Simulation summary

| formula | symmetry | system | functional | remark | result |
|---|---|---|---|---|---|
| bare rutile TiO2(110) | - | ordered monolayer of the carboxylic acid C12H25NO2 (R-COOH → RCOO* + H*, R = 11-aminoundecyl, H* on a surface anion), 5.23 molecules per nm², 2 per cell | rev-vdW-DF2 | sensitive to the slab's thickness; not every molecule is bonded to the surface; protons moved, so the layer isn't quite the equation's product | number of gauche defects in the tails 0 per cell; ⟨N_bonds⟩ (molecule–surface) 1 per molecule; mean d(O_mol–Ti_surf) 2.06 Å |
| periclase (magnesium oxide) | - | Li–H defect pair (Li_Mg–Hᵢ), charge 0, atom: O with 1 H at 0.98 Å, 5 Mg at 2.14 to 2.24 Å and 1 Li at 2.48 Å, 1.0 Å from the defect | r2SCAN ΔSCF | such values missed their lab check | O 1s core-level shift relative to the perfect crystal 2.59 eV; initial-state contribution to the O 1s core-level shift relative to the perfect crystal 2.19 eV; final-state relaxation contribution to the O 1s BE shift from the perfect-lattice value 0.40 eV |
| SiC (4H polytype, (000-1) face, H-covered) | - | reaction NH2(g) + H* → NH3(g) (abstraction by a radical) at a surface C atom, 0.98 nm² cell | HSE06-D3(BJ)//r2SCAN+rVV10 with a ωB97M-V cluster correction | r2SCAN+rVV10 missed its lab check on barriers | transition-state energy above the adsorbed reactants 0.30 eV; relative energy of the TS (separated reactants = 0) 0.16 eV; ΔE‡_rev (adsorbed products → TS) 0.73 eV; overall E_a (max. rise from any state to a later state, incl. desorption) 0.30 eV |
| amorphous Ga-Zn oxide (Ga:Zn = 5:1) | - | Ga atom (bonded to 4 O; 3.28 Å from the defect) at interstitial H (charge -1; as H on metal; nearest metals Zn at 1.7 Å, Ga at 1.7 Å, Zn at 2.8 Å, Ga at 3.1 Å and Ga at 3.1 Å) | r²SCAN | not checked against measurements; a learned potential made the glass; usually not the lowest form at this charge; without the cell's charged background, about 0.2 eV higher per unit of positive charge; with the core hole its sign may differ | Ga 1s binding energy shift in the initial-state approximation, relative to the Ga mean in the pristine film -0.10 eV; change in the atom's initial-state Ga 1s binding energy on introducing the defect -0.18 eV |
| α-quartz SiO2 | P3221 | Ge on Si's site next to interstitial K, charge 0, spin 1/2, about C1 symmetry, nucleus: O with 1 Si at 1.59 Å, 1 Ge at 1.90 Å and 1 K at 2.56 Å, 1.9 Å from the atom with the most spin | r2SCAN on HSE06 geometries | this charge is never the stable one; in a test radical the isotropic part was over 25% off the all-electron value | isotropic hyperfine interaction with the oxygen-17 nucleus -156 MHz; electron–nuclear dipolar coupling constant T for ¹⁷O (A∥ = A_iso + 2T) -26.5 MHz |
| monoclinic gallium oxide | - | Zn substitutional on Ga (ZnGa), on the Ga site with 4 O neighbours at a mean 1.84 Å, net spin 2 μB at charge +1 and 1 μB at charge 0, in a metastable form at charge 0 | HSE | the carrier changes its orbital on the way; from an extrapolated curve; such barriers missed their lab check, and real ones can be far lower | E_b,n (classical, CC diagram, q = +1 before capture) 0.87 eV; E_b (Marcus), electron capture, q = +1 1.19 eV |
| fluorinated α-Al2O3(0001), with 15.3 bridging F per nm², then modified (O replaced by 2 F: 2.2 per nm²) | - | recoil ejection of AlF from the surface, kick along the outward normal to the group AlF as a whole, which has 4 Al-F bonds to the surface and whose Al lies 1.34 Å below the highest atom, 1.37 nm² cell at 0 K, one trajectory after a recoil of 13.36 eV, the departing fragment being the kicked atoms with any ligands that hung on them, less any that have broken away | r2SCAN molecular dynamics | - | KE_⊥ of the departing fragment at 77.43 fs 1.82 eV; KE_⊥ of the departing fragment at 97.37 fs 1.33 eV; KE_⊥ of the departing fragment at 118.1 fs 1.16 eV |
| anatase TiO₂ co-doped with 1 In and 1 P on Ti sites per 16 formula units | - | lowest arrangement found, stress-free, space group Pm | DFT-LDA | not checked against measurements | theoretical band gap 2.09 eV |
| the aqueous cleavage of the Si-N bond of Si(NH2)2-NH in the ring Si(NH2)2NH(SiH2NH)3 (a cluster model of silicon nitride) by acid hydrolysis with H3O⁺ | - | 3 further explicit waters, etchant at 1 mol/L, associative path | LC-ωPBE-D3(BJ)/SMD//B3LYP-D4 | this method missed its lab check; the change with temperature is unreliable; probably overstates the barrier, as another protonated group would leave first; ωB97M-V's Si-N barriers are far below those from measured etch rates | log10 of the Eyring rate constant per bond (s⁻¹) at 80 °C and 1 M etchant 2.7; log10 of the Eyring rate constant per bond (s⁻¹) at 160 °C and 1 M etchant 4.5 |
| hexagonal niobium diboride | P6/mmm | Os substitutional on Nb (OsNb) | r²SCAN | - | QTAIM atomic charge q(Os) -0.09 e; μ(Os) 0 Bohr magnetons; relaxation volume ΔV_rel 1.0 Å^3; d_min(Os-B) 2.18 Å |
| RuSi | Pm-3m | Ir on Si's site, rich limits set by the pure elements or spontaneous vacancies, ignoring other compounds | RPBE on r2SCAN geometries | not checked against measurements | dissolution energy of Ir from bulk Ir (Ru-rich) 2.33 eV; dissolution energy of Ir from bulk Ir (Si-rich) 2.80 eV |
| clean InAs(110) | - | reaction In(CH3)3(g) → In(CH3)2* + CH3* (dissociative adsorption; In(CH3)2 goes to the As atom and CH3 to the In atom) at two bonded surface atoms (bare In and bare As), 1.57 nm² cell | r2SCAN+rVV10 | - | bond distance of the new In-As bond in the product state 2.61 Å; bond distance of the new C-In bond in the product state 2.17 Å |